Simulation summary

Bi₃PS₃ (space group P2₁/m), (101̄)-oriented surface, top layer S, then S and Bi, from the bulk band edges by r²SCAN+rVV10 → ionization energy 5.57 eV
CuAlTeSe (space group Cc), (110)-oriented surface, top layer Te, then Al, from the bulk band edges by r²SCAN → ionization energy 5.23 eV
Ba₂Ca₂BiSbS (space group I4mm), (110)-oriented surface, top layer half a plane of Ca, then Ba₂BiSbS, from the bulk band edges by r²SCAN+rVV10 → ionization energy 2.70 eV
double perovskite barium magnesium tungstate (space group Fm3̄m), (100)-oriented surface, top layer half a plane of Ba, then O, from the bulk band edges by r²SCAN → ionization energy 3.92 eV
Be2Sn2AsP3 (space group C2), (100) surface, ending in half a plane of P over BeSn, from the bulk band edges by r²SCAN → ionization energy 5.41 eV
CdSiN₂ (space group I4̄2d), (101)-oriented surface, top layer half a plane of N, then Cd, from the bulk band edges by r²SCAN → ionization energy 5.04 eV
barium manganese carbonate (BaMn(CO₃)₂) (space group R3̄), (101̄4)-oriented surface, top layer O, then O and O, from the bulk band edges by r²SCAN+U → ionization energy 5.26 eV
HfVO₄ (space group C2/m), (001)-oriented surface, top layer O, then O and HfV, from the bulk band edges by r²SCAN+U → ionization energy 5.90 eV
La2OSe2 (space group Pnma), (001) surface, ending in Se over La, La, O, Se and Se, from the bulk band edges by r²SCAN+rVV10 → ionization energy 6.02 eV
SrLa₂O₄ (space group Fd3̄m), (110)-oriented surface, top layer half a plane of La, then O, from the bulk band edges by r²SCAN → ionization energy 4.18 eV
murdochite-type Ni₆MnO₈, (100)-oriented surface, top layer O, then Ni₄O₂, from the bulk band edges by r²SCAN+U → ionization energy 5.81 eV
Be₂GeSiN₄ (space group I4̄), (102)-oriented surface, top layer Be₂GeSiN₄, then Be₂GeSiN₄, from the bulk band edges by r²SCAN → ionization energy 6.83 eV
CuV₃O₈ (space group P1̄), (102̄)-oriented surface, top layer O, then O, from the bulk band edges by r²SCAN → ionization energy 6.82 eV
Ba₅ZrN₄F₂ (space group Amm2), (100)-oriented surface, top layer half a plane of BaF₂, then Ba₂N, from the bulk band edges by HSE06 → ionization energy 2.12 eV
57R-silicon carbide (space group R3m), (011̄2)-oriented surface, top layer C (out of Si₄C₄), then SiC (out of Si₃C₃), half a plane of Si₄C₄, half a plane of Si₄C₄, Si₄C₄, Si₃C₃ (out of Si₄C₄) and Si₃C₃, from the bulk band edges by r²SCAN → ionization energy 5.98 eV [observed: SiC (phase not stated): ionisation energy = 6.46 eV (p-type; sum of electron affinity and band gap)]
Rb₂C₆O₄Br₂·2H₂O (space group P2₁/c), (011)-oriented surface, top layer H, then Rb, from the bulk band edges by r²SCAN+rVV10 → ionization energy 4.51 eV
pyrite-type osmium disulfide, (110)-oriented surface, top layer S, then Os₂S₂, from the bulk band edges by HSE06 → ionization energy 5.84 eV
rhombohedral aluminum carbide, (101̄1)-oriented surface, top layer Al, then C, Al and C, from the bulk band edges by HSE06 → ionization energy 4.69 eV
Sr₆Rh₅O₁₅ (space group R32), (101̄1)-oriented surface, top layer 2 O, then Sr, from the bulk band edges by r²SCAN → ionization energy 4.44 eV
CoC₈O₄F₄·4H₂O (space group P1̄), (11̄0)-oriented surface, top layer H, then OH, half a plane of O, H and F, from the bulk band edges by r²SCAN+U+rVV10 → ionization energy 6.44 eV
tetragonal spinel copper chromite, (001)-oriented surface, top layer Cu, then Cr₂O₄, from the bulk band edges by HSE06 → ionization energy 5.93 eV
hafnium titanate (HfTiO₄) (space group I4₁/a), (112)-oriented surface, top layer O, then 2 O, from the bulk band edges by HSE06 → ionization energy 7.89 eV
Mg₂CdS₃ (space group Fdd2), (132)-oriented surface, top layer Mg₂CdS₃, then Mg₂CdS₃, from the bulk band edges by r²SCAN → ionization energy 6.66 eV
YAlGeO₅ (space group Pbam), (010)-oriented surface, top layer 2 O, then Y, from the bulk band edges by HSE06 → ionization energy 9.14 eV
C₁₈H₃₆La₂O₁₈S₆ (space group P1̄), (11̄1)-oriented surface, top layer HO (out of CH₃O₂S), then 2 H, C, CH, O, HOS, CO, CH₂OS (out of CH₃O₂S) and H, from the bulk band edges by r²SCAN+rVV10 → ionization energy 5.82 eV
CuAu-ordered InAlAs₂ (space group P4̄m2), (001)-oriented surface, top layer half a plane of In, then As, from the bulk band edges by r²SCAN+rVV10 → ionization energy 4.85 eV
Na2CuAs (space group Cmcm), (310) surface, ending in As over Na, from the bulk band edges by r²SCAN → ionization energy 3.53 eV
BaRu2O6 (space group P-31m), (10-11) surface, ending in 2 O over Ru, from the bulk band edges by HSE06 → ionization energy 6.75 eV
CoC₂O₄·2H₂O (space group C2/c), (001)-oriented surface, top layer 2 O, then CH₂, pattern: 1 of 2 that end so, from the bulk band edges by r²SCAN+U+rVV10 → ionization energy 7.73 eV
FeCrO₃ (space group R3̄), (011̄2)-oriented surface, top layer 2 O, then Fe, from the bulk band edges by r²SCAN+U → ionization energy 5.65 eV
mercury(II) iodide nitrate (Hg(NO₃)I) (space group Pnma), (001)-oriented surface, top layer I, then 2 O, from the bulk band edges by HSE06 → ionization energy 7.35 eV
sulvanite copper niobium sulfide (space group P4̄3m), (100)-oriented surface, top layer half a plane of Cu, then 2 S, from the bulk band edges by HSE06 → ionization energy 5.29 eV